Ba3In(BO3)3 (No. 148) / r2SCAN / Ba 5p orbital occupancy per atom 5.9 / VBM-referenced center of mass of the occupied Ba 5p partial DOS -10.48 eV / In 5s orbital occupancy per atom 0.5 / VBM-referenced center of mass of the occupied In 5s partial DOS -5.62 eV / In 5p orbital occupancy per atom 0.8 / VBM-referenced center of mass of the occupied In 5p partial DOS -4.14 eV
SrY5 (No. 38) / r2SCAN / Y 4d orbital occupancy per atom 2.0 / centre of gravity of the occupied Y 4d states with respect to the Fermi energy -0.88 eV
Ca2CoRhSn4 (No. 38) / r2SCAN / Co 3d orbital occupancy per atom 8.1 / centre of gravity of the occupied Co 3d states with respect to the Fermi energy -1.41 eV / Rh 4d orbital occupancy per atom 8.6 / centre of gravity of the occupied Rh 4d states with respect to the Fermi energy -2.53 eV / Sn 5s orbital occupancy per atom 1.5 / centre of gravity of the occupied Sn 5s states with respect to the Fermi energy -7.62 eV
Na6HCl5 (C2/m) / r2SCAN / H 1s orbital occupancy per atom 1.6 / VBM-referenced center of mass of the occupied H 1s partial DOS -0.09 eV / Cl 3p orbital occupancy per atom 5.8 / VBM-referenced center of mass of the occupied Cl 3p partial DOS -2.24 eV
Ba2Sc2Sb2S (I4/mmm) / r²SCAN+rVV10 / Sb 5p orbital occupancy per atom 4.5 / centre of gravity of the occupied Sb 5p states with respect to the Fermi energy -2.74 eV / S 3p orbital occupancy per atom 4.8 / centre of gravity of the occupied S 3p states with respect to the Fermi energy -5.51 eV
Mg2Ni2H5 (No. 123) / r2SCAN / Ni 3d orbital occupancy per atom 9.1 / centre of gravity of the occupied Ni 3d states with respect to the Fermi energy -2.61 eV / H 1s orbital occupancy per atom 1.4 / centre of gravity of the occupied H 1s states with respect to the Fermi energy -7.27 eV
YNiPuO6 (P-31c) / r²SCAN+U / Y 4d orbital occupancy per atom 1.0 / VBM-referenced center of mass of the occupied Y 4d partial DOS -2.98 eV / Ni 3d orbital occupancy per atom 8.2 / VBM-referenced center of mass of the occupied Ni 3d partial DOS -2.54 eV / Pu 6d orbital occupancy per atom 1.6 / VBM-referenced center of mass of the occupied Pu 6d partial DOS -3.97 eV
C6H2Br2N2O (No. 19) / r²SCAN+rVV10 / C 2p orbital occupancy per atom 2.5 / VBM-referenced center of mass of the occupied C 2p partial DOS -5.13 eV / H 1s orbital occupancy per atom 0.6 / VBM-referenced center of mass of the occupied H 1s partial DOS -5.67 eV / O 2p orbital occupancy per atom 3.7 / VBM-referenced center of mass of the occupied O 2p partial DOS -6.15 eV